First-principles data

Crystal	Case	Functional	Remark	Infrared intensity (per cell, field normal to the surface) [km/mol]
low-cristobalite SiO₂(101) (single-silanol coverage: 4.9 nm⁻²)	band of the Si-O stretch of O bonded to Hf and Si (mixed with the Hf-O stretch of O bonded to Hf and Si; one mode per cell) at the reacting site before the step Hf-O-H* + Hf(NMe2)4 → Hf-O-Hf(NMe2)3* + HNMe2 (earlier: HfCl4 binds at O-H and loses Cl as HCl, then H2O replaces the grafted group's Cl with OH, releasing HCl (three times)), cell covering 1.6 square nanometres	DFT-PBEsol	not checked against measurements	170
β-Si₃N₄(0001) with 6.0 NH₂/nm² and 6.0 NH/nm²	band of the Si-N stretch of NH2 bonded to Hf and Si (one mode per cell) at the reacting site after the step N-Hf(NH2)(NMe2)2* + NH3 → N-Hf(NH2)2(NMe2)* + HNMe2 (earlier: Hf(NMe2)4 binds at N-H and loses NMe2 as HNMe2, then NH3 replaces the grafted group's NMe2 with NH2, releasing HNMe2), cell covering 1.5 square nanometres	rev-vdW-DF2	not checked against measurements; the product may have lower forms	39